Ba5BiSbO2 (Cm) by HSE06 => enthalpy of mixing ΔH_mix from the C2/m end members Ba5Bi2O2 and Ba5Sb2O2 0.485 meV atom⁻¹